Simulation summary

Within rev-vdW-DF2, the reaction Al(CH3CH(CH2)CH3)2* + RuCl2(CO)3* → Al(CH3CH(CH2)CH3)2Cl* + RuCl(CO)3* on Al/Ru-terminated RuAl(110) (remark: the saddle has no imaginary mode on a rigid slab) is found to have a d(Ru–Cl) at the transition state for the bond being cleaved of 2.63 Å, an Al-Cl bond length in the transition state (forming bond) of 3.06 Å, a q_Bader(ads) at the TS of -1.68 e and a ZPE difference between transition state and initial state of -0.03 eV. Within rev-vdW-DF2, RuCl2(ads) → RuCl(ads) + Cl(ads) over Si-precovered (14.4 per nm²) Ru/Si-terminated RuSi(110) of the CsCl type (0.97 nm² cell) (remark: the saddle has no imaginary mode on a rigid slab; a lower path, on which other bonds change too, may exist) is found to have a d(Ru–Cl) at the transition state for the bond being cleaved of 2.61 Å, a q_Bader(ads) at the TS of -1.45 e and a ZPE difference between transition state and initial state of -0.01 eV.